Computed values

We ran HSE06@PBE on the (001) surface of α-cristobalite GeO2 (P41212) (7.3 Å film) and found that its electron affinity (EA) is 5.62 eV.
We ran SevenNet-0 (machine-learned potential) on ordered Sn$_{0.25}$Ge$_{0.75}$ (R3m) and found that its formation enthalpy is 0.04 eV per atom.
When a (10$\bar{1}$0)-oriented surface of ordered Mg$_{0.5}$Zn$_{0.5}$Se (P6$_3$mc) (3.6 Å film) is calculated with HSE06 hybrid DFT, the ionization energy is 6.60 eV.
When a neutral aluminum vacancy defect in aluminium sulfide (R$\bar{3}$c) (30-atom cell) is calculated with r2SCAN meta-GGA (remark: doubtful: the moment doesn't fit the electron count, so bands are partly filled on this k-mesh), the total spin moment m$_s$ of the cell is 2.125 μB and the largest local magnetic moment (spin contribution) is 0.241 μB.
We ran r2SCAN meta-GGA on a (11$\bar{2}$0)-oriented surface of ThPd$_2$H$_2$ (P6/mmm) (4.6 Å film) and found that its vertical distance between the film's topmost and bottommost nuclei is 3.096 angstrom and its smallest interatomic separation is 1.816 angstrom.
When a (0 0 1)-oriented surface of indium (I4/mmm) (10.8 Å film) is calculated with DFT (PBE) (remark: doubtful: it includes the strain energy of another functional's geometry), the E$_{surf}$ is 0.37 J/m^2. Experimentally, In (I4/mmm) has a mean surface energy of 0.63 J/m² (generally measured just below melting point).
We ran PBEsol+D3 on a (10$\bar{1}$1)-oriented surface of ilmenite potassium metaantimonate (13.6 Å film) (remark: doubtful: it includes the strain energy of another functional's geometry) and found that its E$_{surf}$ is 0.99 J/m^2.
We ran r2SCAN meta-GGA on Bi substituting for Si (site 3 of 3) in TaSiC2 (P3m1) (1 in 9) (remark: doubtful: it includes the strain energy of another functional's geometry) and found that its substitution energy is 3.86 eV.
We ran r2SCAN+D3(BJ) on a 2D slab of Sn$_3$S$_4$Se$_2$ (C2/m) (1 layer) (remark: doubtful: it includes the strain energy of another functional's geometry) and found that its formation enthalpy is -0.46 eV per atom.
When caesium oxide (R$\bar{3}$m) is calculated with DFT (PBE), the unit-cell edge length a is 4.264 angstrom, the c lattice constant is 22.48 angstrom, the density is 3.967 g/cm3, the average nearest-neighbor distance is 2.893 angstrom and the smallest interatomic separation is 2.893 angstrom. As measured, it has a = 4.269 Å (anti-CdCl2 type) and a density of 4.65 g/cm³ (hexagonal, 298 K).
When the (110) surface of HfZrNbN3 (I4mm) (8.9 Å film) is calculated with DFT (PBEsol), the average nearest-neighbor distance is 2.172 angstrom, the vertical distance between the film's topmost and bottommost nuclei is 7.131 angstrom and the smallest interatomic separation is 2.116 angstrom.
We ran DFT (PBEsol) on a (1 0 0)-oriented surface of magnesium metagermanate (C2/m) (5.3 Å film) and found that its ionization energy is 6.51 eV.